First-principles data

1. MgHgS2 (P4/mmm), (110) surface, 10.9 Å film: PBE surface energy γ 0.22 J/m2
2. Bi₄PO₄Cl (C2/m): PBE hole effective mass (harmonic mean over directions) 0.573 mₑ, GH 31.93 GPa, Hill-averaged Young's modulus 78.12 GPa
3. ordered MoS₀.₂₅Se₁.₇₅ (Cm), 2D form, 1 layer thick: r²SCAN+D3(BJ) energy of cleavage 0.43 J/m2
4. ordered Ta₀.₅Nb₀.₅S₂ (P2/m), 2D form, 1 layer thick: PBE+D3(BJ) energy of cleavage 0.58 J/m2